Simulation summary

r²SCAN+rVV10 predicts that BaBi4O6Br2 in I4/mmm has a reflectance (450 nm) of 21 %, a reflectance (550 nm) of 21 %, a reflectance (633 nm) of 20 % and a reflectance (650 nm) of 20 %. r2SCAN meta-GGA gives Np2Be4AlSi3 in P-4m2 a states at Fermi level with spin-orbit coupling of 0.33 per eV per atom. r²SCAN+U+rVV10 predicts that Cs2Hg2NiBr8 in P-1 has a mean spins with what they induce (Ni) of 2 μB. r2SCAN meta-GGA gives Mn3Pt in P-4m2 a sizes of spin moments (with spin-orbit coupling, Mn) of 3.84 μB. r²SCAN+rVV10 gives CaAgCl3 in C2/m an energy above hull of 35 meV/atom, a cohesive energy of 3.78 eV/atom and a density of 3.27 g/cm³. r²SCAN+rVV10 gives defect chalcopyrite CdAl2Se4 a hole mass (in the ab plane) of 1.8 m_e and a hole mass (along c) of 1.2 m_e. r²SCAN+rVV10 gives BaAgAuSnSe4 in C2 a shear modulus of 12.4 GPa, a Young's modulus of 33.2 GPa, a Poisson ratio of 0.34, a density of 6.41 g/cm³, a hydrostatic bulk modulus of 32.1 GPa and a universal anisotropy index of 1.1. r2SCAN meta-GGA predicts that Ca2Ni2Zn in C2/c has a volume of 19 Å³ per atom. r²SCAN+rVV10 gives Ba6Sb2AsTe in P21/c a mean Bader basin volume (Ba) of 35.3 Å³, a mean Bader basin volume (Sb) of 67.4 Å³, a mean Bader basin volume (As) of 47.6 Å³ and a mean Bader basin volume (Te) of 56.3 Å³. r2SCAN meta-GGA gives NdMnPO in P4/nmm an electron density of states mass of 9.7 m_e, an effective density of conduction states at 300 K of 7.5e+20 per cm³, a distance to the next conduction band of its spin of 0.00 eV, a hole mass of 1.1 m_e, a hole density of states mass of 3.0 m_e and an effective density of valence states at 300 K of 1.3e+20 per cm³. r2SCAN meta-GGA predicts that Ca2Cu3AuSn4 in P-4m2 has a wavelength (dip in reflectance) of 520 nm and a reflectance (dip in reflectance) of 38 %. r²SCAN+rVV10 gives B2 EuTe a states at the Fermi level of 0.23 per eV per atom.